Computed values

When perovskite SrHfO3 with 1 La for Sr and 1 K for Sr in 8 formula units (lowest arrangement found, stress-free, space group Pm, pseudocubic axes a ≤ b ≤ c) is calculated with DFT (PBEsol) (remark: the same calculation in PBEsol on the r2SCAN+rVV10 structure missed its lab check), the optical permittivity along a is 4.46, the optical permittivity along b is 4.48 and the optical permittivity along c is 4.49. We ran PBEsol on r2SCAN+rVV10 geometries on perovskite BaTiO3 with 1 W substituting for Ti and 1 Ba vacancy per 8 formula units (lowest-energy configuration found, zero stress, space group R3m, pseudocubic axes with a ≤ b ≤ c) (remark: this method missed its lab check) and found that its optical permittivity along a is 5.95, its optical permittivity along b is 5.95 and its optical permittivity along c is 5.95. When perovskite BaTiO3:K,Ta with 1 K_Ba and 1 Ta_Ti per 8 formula units (one fully relaxed SQS supercell, Cm symmetry, apc ≤ bpc ≤ cpc) is calculated with PBEsol on r2SCAN+rVV10 geometries (remark: this method missed its lab check), the optical permittivity along a is 5.80, the optical permittivity along b is 5.80 and the optical permittivity along c is 5.79. When SrO:Mg (rock salt, 2 Mg_Sr in 16 f.u.) (one fully relaxed SQS supercell, Cm symmetry, apc ≤ bpc ≤ cpc) is calculated with DFT-LDA (remark: the same calculation in PBEsol on the r2SCAN+rVV10 structure missed its lab check), the optical permittivity along a is 3.86, the optical permittivity along b is 3.86 and the optical permittivity along c is 3.86. When ZnO:Be (rock salt, 1 Be_Zn in 16 f.u.) (fully optimized at 0 GPa, space group R3m, pseudocubic axes chosen so that a ≤ b ≤ c) is calculated with DFT-LDA (remark: the same calculation in PBEsol on the r2SCAN+rVV10 structure missed its lab check), the optical permittivity along a is 5.07, the optical permittivity along b is 5.07 and the optical permittivity along c is 5.07. When the Ruddlesden-Popper form of Ba5Zr4O13 (SG C2/c, stress = 0, ideal RP axes a ≤ b) is calculated with DFT-LDA (remark: the same calculation in PBEsol on the r2SCAN+rVV10 structure missed its lab check; its symmetry isn't settled), the optical permittivity along a is 4.79, the optical permittivity along b is 4.79 and the optical permittivity along c is 4.80. When a (101) superlattice of rutile TiO2 and ZrO2 (2 and 2 cation planes in turn, stress-free, space group P21/c, the ideal rutile cell's axes) is calculated with DFT (PBEsol) (remark: the same calculation in PBEsol on the r2SCAN+rVV10 structure missed its lab check), the optical permittivity along a is 5.75, the optical permittivity along b is 5.99 and the optical permittivity along c is 6.67. We ran DFT (PBEsol) on perovskite CaTiO3 with 2 Gd for Ca and 1 Ca vacancy in 8 formula units (lowest arrangement found, stress-free, space group Pm, pseudocubic axes a ≤ b ≤ c) (remark: the same calculation in PBEsol on the r2SCAN+rVV10 structure missed its lab check) and found that its optical permittivity along a is 6.16, its optical permittivity along b is 5.99 and its optical permittivity along c is 6.05. When perovskite SrTiO3:Ca (4 Ca_Sr per 8 f.u.) (single SQS, (111) film under +2% biaxial strain, space group P1, pseudocubic axes a ≤ b ≤ c) is calculated with DFT-LDA (remark: the same calculation in PBEsol on the r2SCAN+rVV10 structure missed its lab check), the optical permittivity along a is 6.09, the optical permittivity along b is 5.96 and the optical permittivity along c is 5.57. When a perovskite SrZrO3 supercell of 8 formula units with 1 Zr replaced by Mg and another 1 by W (lowest-energy configuration found, zero stress, space group P-1, pseudocubic axes with a ≤ b ≤ c) is calculated with DFT (PBEsol) (remark: the same calculation in PBEsol on the r2SCAN+rVV10 structure missed its lab check), the optical permittivity along a is 4.68, the optical permittivity along b is 4.70 and the optical permittivity along c is 4.67. We ran DFT-LDA on an anatase-phase TiO2/HfO2 superlattice with (100) interfaces ((3,1) stacking, relaxed at σ = 0, space group P21/m, referred to ideal anatase axes) (remark: the same calculation in PBEsol on the r2SCAN+rVV10 structure missed its lab check) and found that its optical permittivity along a is 6.22, its optical permittivity along b is 6.06 and its optical permittivity along c is 5.64. When TiO2 in the rutile structure with Ti partially replaced by In and V (1 and 1, respectively, in 16 formula units) (lowest-energy configuration found, relaxed to zero stress, space group Cm, parent rutile axes with a ≤ b) is calculated with DFT-LDA (remark: the same calculation in PBEsol on the r2SCAN+rVV10 structure missed its lab check), the optical permittivity along a is 7.19, the optical permittivity along b is 7.19 and the optical permittivity along c is 8.40. When perovskite BaZrO3:Sn (6 Sn_Zr per 8 f.u.) (single SQS, zero stress, space group P4/mmm, pseudocubic axes a ≤ b ≤ c) is calculated with DFT (PBEsol) (remark: the same calculation in PBEsol on the r2SCAN+rVV10 structure missed its lab check; its symmetry isn't settled), the optical permittivity along a is 4.78, the optical permittivity along b is 4.78 and the optical permittivity along c is 4.75.